First-principles data

Task: estimate the r2SCAN on HSE06 geometries result for Fe substituting for Si in 4H-SiC (4H polytype, charge +2, spin 1, on the hexagonal site of Si, about C3v symmetry, nucleus: Si with 4 C at 1.87 to 1.93 Å, 3.11 Å from the atom with the most spin, mean of 3 alike) (remark: may be spin-contaminated).
Answer: atomic spin population (Voronoi partitioning) 0.013 electrons

Q: What does r2SCAN with HSE06 band edges give for interstitial Au in β-Ga2O3 (space group C2/m) (remark: a lower state may be missing; an unsure finite-size correction)?
A: The ZPL (e⁻ capture at q = +3) is 2.84 eV, the Franck–Condon relaxation energy on electron trapping by the +3 charge state is 1.74 eV, the average phonon energy ⟨ħω⟩ for electron trapping at a defect of charge +3 is 53 meV, the classical ΔEb for nonradiative electron capture at charge +3 is 0.18 eV and the emission linewidth at 300 K for electron capture by the +3 charge state is 0.81 eV.

Q: What does HSE06 ΔSCF on r2SCAN+rVV10 geometries give for a surface O atom (bonded to Hf, and to Ta of the adsorbate; 0.1 Å above the adsorbate-free surface's top heavy atom) beside reacted Ta(NMe2)5 (turned into C10H31N5Ta (with H from the slab, on Hf and O)) on hydroxylated monoclinic HfO2 (-111) facet with 2.3 terminal OH and 2.3 μ-OH groups per nm² (coverage 0.76 per nm²) (remark: its lab check passed, but had no case like this; other products may be lower)?
A: The binding energy Eb of the oxygen 1s level with respect to the vacuum level of the surface without adsorbates (calibrated to one measured line) is 534.37 eV and the O 1s BE shift from the substrate signal is -0.83 eV.

Q: What does DFT (PBEsol) give for an Hf(0001) substrate with a pseudomorphic Zn coating (remark: the same calculation in r2SCAN+rVV10 missed its lab check on wetting)?
A: The layer 1 addition energy per atom, relative to the equilibrium bulk metal (negative: wets) is -0.22 eV, the formation energy per atom of monolayer 2 relative to the unstrained bulk metal is 0.01 eV, the formation energy per atom of monolayer 3 relative to the unstrained bulk metal is 0.03 eV, the excess surface energy of the monolayer-covered substrate over the bare substrate, bulk-metal reference is -0.41 J/m^2, the Eb(1 ML) = (E_slab + N E_atom − EML/slab)/N is 1.80 eV and the overlayer-to-subsurface energy difference per atom, E_sub − E_surf, for the first ML capped by one substrate layer is 0.40 eV.

Q: What does DFT (r2SCAN) give for AlTi4N3 MAX phase (r2SCAN structure)?
A: The ballistic conductance per unit area across the (0001) plane is 0.134 ×10¹⁵ S/m², the ballistic conductance per unit area across the (10-10) plane is 0.137 ×10¹⁵ S/m², the ballistic conductance per unit area across the (11-20) plane is 0.138 ×10¹⁵ S/m² and the ballistic conductance per unit area across the (10-11) plane is 0.138 ×10¹⁵ S/m².

Task: estimate the harmonic transition-state theory on RPBE//rev-vdW-DF2 result for the elementary step cyclo[C(CH(CH2)2)CCHC(CH3)(O)CCH]* + O* -> cyclo[C(CH(CH)(CH2))CCHC(CH3)(O)CCH]* + OH* on the Ru(10-15) surface.
Answer: log10 of the site-normalized forward rate constant in s⁻¹ at unit coverages, 200 °C -3.8, log10 of the site-normalized forward rate constant in s⁻¹ at unit coverages, 300 °C -0.8, log10 of the site-normalized forward rate constant in s⁻¹ at unit coverages, 400 °C 1.3 and base-10 logarithm of the per-site reverse rate constant in s⁻¹ at 300 °C and unit coverages -1.3

Task: estimate the DFT (r2SCAN) result for N on O's site in amorphous In-Zn oxide (In:Zn = 1:5) (at an O site originally bonded to Zn at 2.08 Å, Zn at 2.08 Å, In at 2.20 Å, In at 2.31 Å, Fermi level at the conduction band minimum, against ½N2 and ½O2) (remark: a learned potential made the glass; not checked against measurements, and a related check on crystals missed; one site in one model).
Answer: formation energy of the defect in the +1 charge state 5.10 eV and formation energy of the defect in the -1 charge state 4.11 eV

Q: What does r2SCAN-D4/SMD//B3LYP-D4 with 12 explicit outer waters give for the displacement of 3 H2O from aqueous [Bi(H2O)8]³⁺ by one HO2⁻ anion to form [Bi(H2O2)(OH)(H2O)4]²⁺ (ligand, in any protonation state: peroxide) (remark: the same calculation in ωB97M-V/SMD missed its lab check; the method's mean absolute error on like measurements is 1.9 log units)?
A: The decadic logarithm of the complexation constant at 25 °C is 5.6.